Calculated properties

| formula | symmetry | system | theory | remark | result |
|---|---|---|---|---|---|
| MgRh₆P₄ | P6̄m2 | - | PBE | - | DOS near E_F (about ±0.4 eV) 0.441 states/eV per atom |
| TiSnS₄ | P2/m | - | r2SCAN+rVV10 | - | DOS near E_F (about ±0.4 eV) 0.134 states/eV per atom |
| Hf | Cmcm | - | PBE | - | DOS near E_F (about ±0.4 eV) 0.864 states/eV per atom |
| SnReS₄ | P6̄m2 | - | optB88-vdW | - | DOS near E_F (about ±0.4 eV) 0.345 states/eV per atom |
| ZrAl3-type Pd₃Tl | I4/mmm | - | BLYP | doubtful | DOS near E_F (about ±0.4 eV) 0.411 states/eV per atom |
| Ta5NbN3 | Cm | O substituting for N (site 2 of 2), 1 in 9 | vdW-DF-cx | - | DOS near E_F (about ±0.4 eV) 0.416 states/eV per atom |
| MnS₂ | Pa3̄ | point defect Fe_{Mn}, 25% Fe doping | WC | - | DOS near E_F (about ±0.4 eV) 0.520 states/eV per atom; spin polarisation in the vicinity of the Fermi level -86.60 %; total spin magnetic moment of the cell 3.012 μB; highest spin moment of any atom 1.158 μB |
| WRe2O9 | P4/mmm | N substituting for O (site 1 of 4), 5.56% N | PBEsol | - | DOS near E_F (about ±0.4 eV) 0.171 states/eV per atom |